Calculated properties

r2SCAN molecular dynamics gives the recoil ejection of N from the surface of N-modified Cu(110) (11.2 N nm⁻² added to the bare surface) (6.331 eV primary knock-on atom N in the topmost position, 4 N–Cu bonds to the slab, directed along the normal toward vacuum, 0.72 nm² cell, 0 K, one simulation) a strongest attractive force pulling the nitrogen atom back towards the surface of 4.36 eV/Å, a height gained by the nitrogen atom at the force maximum of 0.80 angstrom, a polar ejection angle θ as the N clears the surface of 8 °, an E∥ of N as it clears the surface of 0.01 eV, a slab kinetic energy at the moment of N escape of 0.29 eV and a max. displacement in the slab as the N gets clear of 0.32 angstrom.